Computed values

At the r2SCAN+rVV10 level, tetragonal Y-Au-Bi compound Y₂Au₂Bi (P4/mbm) shows a total DOS at the Fermi energy calculated with SOC of 0.42 per eV per atom.

At the r2SCAN level, tetragonal La-Pd-Au compound La₂Pd₂Au (P4/mbm) shows a total DOS at the Fermi energy calculated with SOC of 0.74 per eV per atom.

At the r2SCAN level, orthorhombic Hf-Ti-Bi compound Hf₂Ti₃Bi (Fmmm) shows a total DOS at the Fermi energy calculated with SOC of 0.83 per eV per atom.

At the r2SCAN level, CuAu14Sb (Amm2) shows a total DOS at the Fermi energy calculated with SOC of 0.36 per eV per atom.

At the r2SCAN level, monoclinic cerium neptunium nitride Ce₅NpN₆ (C2/m) shows a total DOS at the Fermi energy calculated with SOC of 0.81 per eV per atom.

According to r2SCAN, orthorhombic Ca-Y-Au compound Ca₅YAu₆ (Immm) has a total DOS at the Fermi energy calculated with SOC of 0.61 per eV per atom.

At the r2SCAN level, CaIn6Sn (P4/mmm) shows a total DOS at the Fermi energy calculated with SOC of 0.45 per eV per atom.

At the r2SCAN level, tetragonal Sc-Hf-Pd compound ScHf₂Pd₃ (P4/mmm) shows a total DOS at the Fermi energy calculated with SOC of 0.84 per eV per atom.

At the r2SCAN level, Mg3AuGa (C2/m) shows a total DOS at the Fermi energy calculated with SOC of 0.33 per eV per atom.

At the r2SCAN+rVV10 level, monoclinic potassium neptunium vanadium selenide K₃NpV₂Se₆ (C2/m) shows a total DOS at the Fermi energy calculated with SOC of 0.60 per eV per atom.

According to r2SCAN, Ba2MgAu4Zn3 (P-4m2) has a total DOS at the Fermi energy calculated with SOC of 0.40 per eV per atom.

According to r2SCAN, monoclinic Ti-Rh-Pt compound Ti₄RhPt₃ (Pm) has a total DOS at the Fermi energy calculated with SOC of 0.56 per eV per atom and a cohesive energy with SOC of 5.86 eV per atom.

According to r2SCAN+rVV10, monoclinic Au₂ClCs₆I₂ (C2/m) has a total DOS at the Fermi energy calculated with SOC of 0.08 per eV per atom.

According to r2SCAN, Ca2Pt4Ga3Sn (P-4m2) has a total DOS at the Fermi energy calculated with SOC of 0.45 per eV per atom.

At the r2SCAN level, rhombohedral sodium neptunium tantalum nitride Na₄Np₃TaN₈ (R3̄m) shows a total DOS at the Fermi energy calculated with SOC of 0.14 per eV per atom.

According to r2SCAN, tetragonal Sr-Al-Sn compound Sr₂Al₇Sn (P4̄m2) has a total DOS at the Fermi energy calculated with SOC of 0.24 per eV per atom.

At the r2SCAN level, tetragonal Rh-Ir-Al compound RhIr₂Al₃ (P4/mmm) shows a total DOS at the Fermi energy calculated with SOC of 0.21 per eV per atom and a cohesive energy with SOC of 5.86 eV per atom.

According to r2SCAN, monoclinic Sr-Pt-Ga compound Sr₃Pt₃Ga₈ (C2/m) has a total DOS at the Fermi energy calculated with SOC of 0.31 per eV per atom.

According to r2SCAN, La3RhIn3Sn2 (P-62m) has a total DOS at the Fermi energy calculated with SOC of 0.39 per eV per atom.

According to r2SCAN, La3Cu2Sn2 (Immm) has a total DOS at the Fermi energy calculated with SOC of 0.58 per eV per atom.

At the r2SCAN level, tetragonal Hf-Ag compound HfAg₃ (P4/nmm) shows a total DOS at the Fermi energy calculated with SOC of 0.39 per eV per atom.

At the r2SCAN level, tetragonal Cr-Ni-Pt compound CrNi₂Pt₉ (P4/mmm) shows a total DOS at the Fermi energy calculated with SOC of 1.27 per eV per atom and a cohesive energy with SOC of 5.07 eV per atom.

According to r2SCAN, Hf3Cr2Ga6 (Pmmn) has a total DOS at the Fermi energy calculated with SOC of 0.49 per eV per atom.

According to r2SCAN+rVV10, tetragonal Ba-Pd-Au-Bi compound Ba₂Pd₄AuBi₃ (P4̄m2) has a total DOS at the Fermi energy calculated with SOC of 0.47 per eV per atom.